Calculated properties

Q: What does HISS give for an H interstitial near where Si3N4 meets the (1-100) face of GaN (1.3 Å into the amorphous Si3N4 from interface 2, bonded to 1 N at charge +1, bonded to 1 Si at charge -1, Fermi level at the VBM of GaN, against H2 molecules) (remark: one site in one model; not checked against measurements)?
A: The defect formation energy in charge state -1 is 4.78 eV.

Task: estimate the r2SCAN with HSE06 band edges result for As replacing Se in cubic Zn3MgSe4 (space group P-43m, #215) (alloy with an ordered atomic arrangement) (remark: such peaks were too low in GaN; this method missed its lab check on levels).
Answer: emission peak energy for radiative electron capture in charge state 0 1.29 eV

Q: What does HSE06 (relaxed in HSE06) give for amorphous indium zinc oxide (1:1 In:Zn) with one O replaced by Cl (remark: a learned potential made the glass; not checked against measurements; a lower hop is often missed; one hop doesn't show how mobile it is)?
A: The site-to-site standard deviation of the lowest single-hop migration barrier of Cl in charge state +1 is 0.51 eV.

Task: estimate the ωB97M-V//r2SCAN+rVV10 result for the reaction O-H* + (O)2AlEt* → (O)3Al* + C2H6 (later ligand exchange; following O-H* + AlEt3 → O-AlEt2* + C2H6 and then O-H* + O-AlEt2* → (O)2AlEt* + C2H6; the grafted Al is bonded to two O and one OH of the surface) on hydroxyl-terminated α-Al2O3(0001), 15.3 bridging OH per nm² (A = 1.37 nm² per surface cell) (remark: r2SCAN+rVV10 missed its lab check on barriers).
Answer: barrier height 1.21 eV and backward barrier from the adsorbed products 1.48 eV

Task: estimate the HSE06-D3(BJ)//r2SCAN+rVV10 result for the etch step (*Ge)(*GeH)2GeF + F2(g) → (*Ge)(*GeH)GeF2 + *GeHF (F2 breaking the Ge-Ge chain bond) on H-terminated Ge(110) (one H per surface Ge atom) (simulation cell of 1.36 nm²) (remark: not checked against measurements; the molecule's second half may instead land elsewhere or escape).
Answer: reaction energy ΔEr (product relative to isolated reactants) -5.45 eV

Task: estimate the r2SCAN result for Ga on Si's site next to interstitial Fe in diamond cubic Si (space group Fd-3m) (net spin 4 μB at charge +1 and 3 μB at charge 0) (remark: the carrier changes its orbital on the way; from an extrapolated curve; such barriers missed their lab check, and real ones can be far lower).
Answer: classical electron capture barrier at charge +1 from the configuration coordinate diagram 1.65 eV

Task: estimate the HSE06 on r2SCAN geometries result for a Zn atom (bonded to 4 O at 1.94 to 2.14 Å) in amorphous In-Zn oxide (In:Zn = 2:1) (defect-free, quenched sample 5) (remark: such values missed their lab check; a learned potential made the glass).
Answer: ⁶⁷Zn quadrupolar coupling constant C_Q 32.3 MHz

Task: estimate the r2SCAN+rVV10 result for the band of the Si-O stretch of OH bonded to Si (mixed with the motion of the slab's own bonds; the higher in wavenumber of 2 such; 2 modes per cell) at the reacting site before the step O-HfCl3* + HCOOH → O-HfCl2(O2CH)* + HCl (earlier: HfCl4 binds at O-H and loses Cl as HCl) on α-cristobalite SiO2(101) with 4.9 single silanols per nm² (1.6 nm² cell) (remark: such values missed their lab check in r2SCAN+rVV10).
Answer: lowest harmonic frequency in the band 967 1/cm, highest harmonic frequency in the band 988 1/cm, ω_harm for an E-field along the surface normal 973 1/cm and harmonic vibrational frequency (E ∥ surface) 984 1/cm

Task: estimate the r2SCAN on HSE06 geometries result for a B monovacancy next to S replacing N in cubic boron nitride (space group F-43m, #216) (+1 charge state, S = 1/2, symmetry close to Cs) (remark: may be spin-contaminated).
Answer: total boron spin population 0.02 electrons, total nitrogen spin population 0.93 electrons and total sulfur spin population 0.05 electrons

Task: estimate the RPBE//rev-vdW-DF2 result for SiH4 adsorbed on the CH3-precovered Si-terminated TaSi2(10-12) surface (7.9 CH3/nm²) (in-plane cell area 1.53 nm²) (remark: the same calculation in rev-vdW-DF2 missed its lab check on clean surfaces; the surface itself rearranges; the layer rearranges into a higher form than its reference, and a lower one may exist; it may split as it lands; the layer has a lower arrangement that the search missed).
Answer: energy of adsorption (negative = exothermic) 0.22 eV

Task: estimate the r2SCAN result for W on Ga's site in zinc-blende GaAs (space group F-43m) (neutral, 1 unpaired electron) (remark: rough, as the forces aren't linear in the displacement; the force constants are rough; sensitive to a small gap between the defect's levels).
Answer: radial force constant kr between W and each of its 4 nearest As neighbours 10.3 eV/Å²

Q: What does PBEsol on r2SCAN geometries give for an interstitial Sn atom in organosilicate glass (SiCOH) with CH3:Si = 1:1 (0 charge state, average over supercells) (remark: not checked against measurements; the glass is a bond-switching model; a lower path may be missing)?
A: The ΔE‡ for 10 Å migration from the lowest-energy site is 1.97 eV.

Q: What does r2SCAN + T-matrix and Boltzmann transport give for C replacing Zn in zinc telluride (neutral charge state, defect density 1×10²⁰ cm⁻³) (remark: this method missed its lab check)?
A: The average phonon-defect scattering rate at 0.5 THz due to force-constant changes only is 0.33 ns⁻¹, the average phonon-defect scattering rate at 1 THz due to force-constant changes only is 12 ns⁻¹, the average phonon-defect scattering rate at 1.5 THz due to force-constant changes only is 42 ns⁻¹ and the average phonon-defect scattering rate at 2 THz due to force-constant changes only is 32 ns⁻¹.

Q: What does RPBE on rescaled rev-vdW-DF2 geometries give for interstitial Cl in the subsurface of Al-terminated NiAl(100) (1.5 × 10¹⁴ Cl atoms/cm², most stable position in the 2.15–4.3 Å depth range) (remark: the same calculation in rev-vdW-DF2 missed its lab check on pure metals; a host atom moved far off its site; metastable, as a structure with a displaced host atom lies over 1 eV lower)?
A: The relative energy (on-surface chlorine taken as zero) is 7.38 eV.

Q: What does r2SCAN with a full core hole give for an O atom (neighbours Ga at 1.81 Å (which has 4 O), Ga at 1.96 Å (5 O), Ga at 2.00 Å (5 O)) in amorphous ternary oxide containing gallium and zinc in a mole ratio of 5 to 1 (no defects, quench #6, broadening = 1 eV, energy calibrated to expt. ZnO peak) (remark: not checked against measurements; a learned potential made the glass)?
A: The O K-edge XANES peak height (absolute cross section, peak 1 of 3) is 1.32 Mb, the O K-edge XANES peak height (absolute cross section, 2nd of 3 peaks) is 0.75 Mb and the peak absorption cross section σ_peak at the oxygen K edge (3rd peak out of 3) is 0.47 Mb.

Task: estimate the r2SCAN+rVV10//rev-vdW-DF2 result for the reaction 9 MoO2Br2(g) + 13 SiCl4(g) + 26 H2(g) → Mo3Si(s) + 6 MoOBr3(g) + 12 SiO(g) + 52 HCl(g) (remark: this method missed its lab check, putting depositions too far uphill).
Answer: electronic energy change of the reaction, ΔE 62.28 eV, ΔG_rxn (200 °C, each gas at 1 bar) 43.89 eV, ΔG_rxn (300 °C, each gas at 1 bar) 40.12 eV and ΔG_rxn (400 °C, each gas at 1 bar) 36.40 eV

Q: What does r2SCAN give for a Ga atom (bonded to 5 O; 3.71 Å from the defect) at interstitial H (charge -1; as a hydroxyl; nearest metals Ga at 2.3 Å, Ga at 2.8 Å, Ga at 2.8 Å, Ga at 2.8 Å and Ga at 3.2 Å) in amorphous ternary oxide containing indium and gallium in a mole ratio of 1 to 5 (remark: not checked against measurements; a learned potential made the glass; the structure isn't a minimum in HSE06; metals trap two of the electrons, and in HSE06 such forms are almost never as stable as charge +1; without the cell's charged background, about 0.2 eV higher per unit of positive charge; with the core hole its sign may differ)?
A: The Ga 1s XPS binding energy shift (initial-state approximation) referenced to the mean of all Ga sites in the defect-free film is -0.47 eV and the initial-state contribution to the Ga 1s binding energy shift, referenced to the same atom with no defect present is -0.12 eV.

Q: What does LAK ΔSCF on r2SCAN geometries give for an Al atom (bonded to 1 N at 1.81 Å and 3 O at 1.81 to 1.84 Å; bonded to the added N; 3.6 Å into the amorphous Al2O3 from the electrode's outer plane) at N on O's site (2.1 Å into the amorphous Al2O3 from the electrode's outer plane) in a stack of amorphous Al2O3 between TiN(001) electrodes (remark: atoms' shifts narrowly missed their lab check; one small model of the interface; the stack has a lower, rebuilt form; the oxide's binding energies are probably too high)?
A: The Fermi-level-referenced Al 2p binding energy (calibrated with one measured line) is 75.55 eV.

Q: What does ωB97M-V on a saddle from the learned potential OrbMol-v2 give for the gas-phase ligand exchange TiCpCl3 + AlH3 → TiHCl3 + AlH2Cp (remark: not checked against measurements; DFT didn't confirm this saddle)?
A: The Eel(TS) − Eel(separated reactants) for singlet step 2 of 2 is 8.4 kJ/mol.

Task: estimate the r2SCAN+rVV10 result for SiMe4 adsorbed on 4H-SiC(0001), with one H on each top Si atom (molecularly adsorbed at 1.02 per nm²).
Answer: distortion energy of the surface on adsorption 0.00 eV, deformation energy of the adsorbate 0.00 eV, interaction energy between the distorted adsorbate and distorted surface -0.26 eV and E_ads,nl (nonlocal dispersion part of the adsorption energy) -0.23 eV

Task: estimate the r2SCAN result for an O vacancy holding one H in amorphous In-Ti oxide (In:Ti = 5:1) (remark: a learned potential made the glass; not checked against measurements; the RPA puts such levels lower in energy; single trapped electrons weren't searched, and may be lower in hybrids; some of its traps are shallow in r2SCAN, and may ionise in a larger cell; leaves out sites that trap nothing; at some sites another trap is over 1 eV lower).
Answer: standard deviation of the (+1/-1) charge transition level over sites 0.27 eV and σ of ε(+1/-1) over sites, after any downhill hop at each charge 0.26 eV

Q: What does transition-state theory on RPBE with r2SCAN+rVV10's prefactor give for a single Au adatom on a 3% biaxially stretched Au(111) surface (remark: not checked against measurements)?
A: The single-path hopping rate in the most favourable direction at 25 °C is 5.6e+09 s⁻¹, the single-path hopping rate in the most favourable direction at 100 °C is 1.8e+10 s⁻¹ and the single-path hopping rate in the most favourable direction at 250 °C is 6.6e+10 s⁻¹.

Task: estimate the rev-vdW-DF2 result for an ordered monolayer of the carboxylic acid C7H5F9O2 (R-COOH → RCOO* + H*, R = 1H,1H,2H,2H-perfluorohexyl, H* on a surface anion) on clean GaN(10-10) surface (1-molecule cell, 3.04 molecules/nm²) (remark: this kind of calculation missed its lab check; such changes were mostly too negative).
Answer: ΔWF upon coating (vacuum-level offset, band bending not included) 0.05 eV

Task: estimate the HSE06 result for W at an interstitial site in sellaite (magnesium fluoride) (remark: a lower state may be missing; spin-orbit coupling matters here, and is left out; less sure for a partly filled d or f shell; the host's gap may be too narrow; this method missed its lab check).
Answer: (4+/3+) level relative to the valence band maximum 2.45 eV, (4+/3+) level's depth below the conduction band minimum 7.01 eV, (+/0) level relative to the valence band maximum 7.51 eV, (+/0) level's depth below the conduction band minimum 1.95 eV, (0/-) level relative to the valence band maximum 8.18 eV and (0/-) level's depth below the conduction band minimum 1.29 eV